Formula	Symmetry	System	Theory	Remark	Result
MoN₄Zn₃	Pmn2₁	conduction electrons	r²SCAN + SOC	-	Seebeck coefficient at 300 K and a carrier concentration of 1e+18 cm⁻³ -694 μV K⁻¹; Seebeck coefficient at 300 K and a carrier concentration of 1e+19 cm⁻³ -496 μV K⁻¹; Seebeck coefficient at 300 K and a carrier concentration of 1e+20 cm⁻³ -302 μV K⁻¹; Seebeck coefficient at 300 K and a carrier concentration of 1e+21 cm⁻³ -128 μV K⁻¹
B3 MgS	-	-	DFT-r2SCAN	signs depend on the cell's orientation	piezoelectric strain tensor component d14 9.4 pC/N
K₂O₃Sn	Pnma	-	DFT-r2SCAN	without LO-TO splitting	highest-frequency Γ mode without LO–TO splitting 696 1/cm
α-BrNTi	Pmmn	T = 600 K	r²SCAN+rVV10	-	cubic anharmonic force as a percentage of the harmonic force at classical thermal displacements 20; 4ph percentage of the scattering rate of heat-carrying modes 17; off-diagonal contribution to lattice thermal conductivity in percent 5
Sb₂Ti	I4/mcm	conduction electrons	HSE06 + SOC	-	Seebeck coefficient at 600 K and a carrier concentration of 1e+18 cm⁻³ -31 μV K⁻¹; Seebeck coefficient at 600 K and a carrier concentration of 1e+19 cm⁻³ -31 μV K⁻¹; Seebeck coefficient at 600 K and a carrier concentration of 1e+20 cm⁻³ -33 μV K⁻¹; Seebeck coefficient at 600 K and a carrier concentration of 1e+21 cm⁻³ -42 μV K⁻¹
Cu₂MgSSe₃Si	Cm	-	DFT-r2SCAN	signs depend on the cell's orientation	e11 component of the piezoelectric stress tensor -0.02 C/m2; e12 component of the piezoelectric stress tensor 0.01 C/m2; e13 component of the piezoelectric stress tensor 0.01 C/m2; e15 component of the piezoelectric stress tensor -0.08 C/m2; e24 component of the piezoelectric stress tensor 0.15 C/m2; e26 component of the piezoelectric stress tensor 0.02 C/m2
Li3AsO4	Pmn21	-	DFT-r2SCAN	-	Raman shift of the strongest line 809 1/cm; percentage of the total Raman spectral area in the strongest line 35; Raman efficiency (strongest line) 72 ×10⁻⁹ per cm per sr; total Raman scattering efficiency S 200 ×10⁻⁹ per cm per sr; average high-frequency dielectric constant ε_∞ 2.66
Cr₂F₆Sr	C2/m	T = 300 K	r²SCAN+U	-	ω at 50% κ_ph accumulation 49 1/cm; ω at 90% κ_ph accumulation 231 1/cm
Ni₂O₆SrTe	R3	-	r²SCAN+U	-	specific heat at constant volume at 298 K 0.452 J/g·K
O1-NiO2	P-3m1	electrons	HSE06 + SOC	-	peak thermoelectric power factor per relaxation time at 300 K 24 ×10¹⁰ W/(m K² s); peak thermoelectric power factor per relaxation time at 600 K 64 ×10¹⁰ W/(m K² s); peak thermoelectric power factor per relaxation time at 900 K 100 ×10¹⁰ W/(m K² s)
LiMgAs	F-43m	-	DFT-r2SCAN	signs depend on the cell's orientation	SHG tensor component d14 -16.3 pm/V
Na2Mg(CO3)2	R-3	electrons	r²SCAN + SOC	-	Seebeck coefficient at 600 K and a carrier concentration of 1e+18 cm⁻³ -616 μV K⁻¹; Seebeck coefficient at 600 K and a carrier concentration of 1e+19 cm⁻³ -418 μV K⁻¹; Seebeck coefficient at 600 K and a carrier concentration of 1e+20 cm⁻³ -227 μV K⁻¹; Seebeck coefficient at 600 K and a carrier concentration of 1e+21 cm⁻³ -79 μV K⁻¹
beta-BaHfO₈P₂	-	-	DFT-r2SCAN	-	calculated minimum direct band gap with spin-orbit coupling 5.17 eV
AlCaLaO₄	I4mm	-	DFT-r2SCAN	signs depend on the cell's orientation	ionic part of the EO coefficient r33 -2.04 pm/V; ionic part of the EO coefficient r51 0.55 pm/V; ionic part of the EO coefficient r13 -0.35 pm/V
CN₂Sn	P6₃/mmc	-	DFT-r2SCAN	has imaginary modes; may be too low, without LO-TO splitting	ω_max 2156 1/cm
NH4LiBeF4	Pna21	-	DFT-r2SCAN	-	optical permittivity ε_opt 1.86; ionic dielectric constant ε_ion 3.79; index of refraction (n) 1.36; double refraction 0.007; below-bandgap Fresnel reflectance 0.024; clamped-ion polarisability 5.29 Å³ per formula unit